Mo2SSe2Te [P3m1], P3m1 order with 23% unlike pairs; r2SCAN+rVV10 (remark: doubtful: it includes the strain energy of another functional's geometry); ΔE relative to the P3m1 ordered structure (8% unlike pairs): -2.267 meV/atom